Simulation summary

According to PBEsol, the point defect B_C in Si2CGe [P-4m2, #115] (12.5% B) has a D(E) averaged from about 0.4 eV below to about 0.4 eV above E_F of 0.214 states/eV per atom.